formula & case & functional & remark & effective activation Gibbs energy at 25 °C (maximum rise above the lowest preceding minimum, reactants and off-path minima included) [kJ mol⁻¹] & log10 of the Eyring rate constant per bond (s⁻¹) at 25 °C and 1 M etchant \\
\hline
cleavage of the indium-nitrogen (In-N) bond of the InN model cluster In(OH)F(H$_2$O)-NHIn(OH)$_2$(H$_2$O) by H$_2$O$_2$ in water, the O-O bond of H$_2$O$_2$ remaining whole & 3 additional explicit water molecules, 1 M etchant, pathway in which the metal first binds the incoming group & r²SCAN-D4/SMD//B3LYP-D4 & this method missed its lab check; the metal has fewer neighbors than in many solids, so may react far more easily than its film; the metal may hold too few waters; ωB97M-V's barriers on metals are below measured ones; forms with a further bridge, which can be much lower, were left out & 62.5 & 1.8 \\